Simulation summary

decomposition of *Ir(CH2CHCH2)3 to *Ir(CH2CHCH2)2 and *CH2CHCH2 on CH3C-modified Ir(111) (CH3C coverage 3.7 nm⁻²), cell cross-section 1.61 nm^2 | rev-vdW-DF2 | TS Ir···C distance (bond cleavage): 2.89 angstrom | transition-state imaginary-mode wavenumber with immobile slab atoms, sign dropped: 187 cm⁻¹ | net charge on the adsorbate at the saddle point (Bader partitioning): 0.12 e | zero-point energy correction to the forward activation energy: -0.06 eV